We ran r2SCAN meta-GGA on Mg substituting for Na in Na2O (sodium oxide) (Fm-3m, #225) (1 in 32) and found that its ΔE_sub is -0.31 eV.